DFT results

r²SCAN molecular dynamics gives the recoil ejection of HfF5 from the surface of rearranged form of amorphous HfO2 with F, then modified (added HF: 6.7 per nm²) (outward normal recoil on the HfF$_5$ moiety as a whole, bridging ligands shared with neighbours included, surface coordination 2 Hf-F/3 F-Hf, Hf 1.62 Å down from the highest atom, 1.19 nm² surface cell, 0 K) (remark: not checked against measurements; it probably comes clear as an ion, and the cost of making it neutral is counted; may be off, as the trajectory didn't conserve energy well; a learned potential made the glass) a kinetic energy left in the outward centre-of-mass motion of HfF$_5$ once free of the surface, estimated for a recoil of 12.83 eV of 0.13 eV.